GGA-PBEsol gives zirconium silicate [No. 11] (remark: doubtful) a hole mass (harmonic mean over directions) of 2.629 m_e.
GGA-PBEsol gives Li4SrSe2I2 [No. 123] (-1% [110] uniaxial strain) a hole mass (harmonic mean over directions) of 0.662 m_e, an energy relative to the unstrained cell of 0.379 meV/atom and a uniaxial stress, positive in tension of -0.448 GPa.
rev-vdW-DF2 gives the tungsten molybdenum oxide WMoO6 [No. 31] a hole mass (harmonic mean over directions) of 1.850 m_e.
GGA-PBE gives the barium zirconium titanium oxide Ba2ZrTiO6 [No. 38] a hole mass (harmonic mean over directions) of 1.367 m_e.
r2SCAN meta-GGA gives LuAl3O6 [R3] (+1.6% uniaxial strain along [1-100], other dimensions held) (remark: doubtful) a hole mass (harmonic mean over directions) of 2.501 m_e.
PBE+U predicts that the titanium tungsten oxide TiWO5 [No. 9] (under biaxial strain of +2.4% in the (100) plane, other dimensions fixed) (remark: doubtful) has a hole mass (harmonic mean over directions) of 2.675 m_e.
rSCAN predicts that CsPbI3 [I4/mcm] (+2.4% uniaxial strain along [100]) has a hole mass (harmonic mean over directions) of 0.206 m_e.
LAK predicts that Hf2ZrSiO8 [No. 65] (in the Hf2ZrTiO8 lattice) has a hole mass (harmonic mean over directions) of 2.411 m_e.
GGA-PBEsol predicts that Hf3Si3N8 [No. 146] has a hole mass (harmonic mean over directions) of 1.405 m_e.
GGA-PBE gives α-aluminum hydride (remark: doubtful) a hole mass (harmonic mean over directions) of 3.230 m_e.
rev-vdW-DF2 predicts that the tin cadmium sulfide Sn3CdS4 [No. 12] (remark: doubtful: the gap is so narrow that the bands may be inverted) has a hole mass (harmonic mean over directions) of 0.243 m_e.
GGA-PBE gives the indium gallium aluminum phosphide In2GaAl2P5 [No. 8] ((001) in-plane biaxial strain of -1%) a hole mass (harmonic mean over directions) of 0.248 m_e, an energy relative to the unstrained cell of 1.814 meV/atom and a mean in-plane stress, positive in tension of -1.278 GPa.